| Formula | Case | Theory | Remark | Hirshfeld charge on the Ti atom [e] | Hirshfeld charge on the cyclopentadienyl ligand [e] | Hirshfeld charge on the methyl ligand [e] | Hirshfeld spin population on the Ti atom | Hirshfeld spin population on the cyclopentadienyl ligand | Hirshfeld spin population on the methyl ligand |
|---|---|---|---|---|---|---|---|---|---|
| gaseous TiCpMe⁻ | quartet, anion of: (cyclopentadienyl)(methyl)titanium | ωB97X-D3(BJ) | a ground state's spin is unsure; more diffuse functions might bind the anion more | 0.01 | -0.56 | -0.44 | 2.43 | 0.50 | 0.07 |